According to DFT (r2SCAN), Hf<sub>4</sub>AuSiC<sub>2</sub> (P-6m2) has an average volume per atom of 15.9 A^3/atom.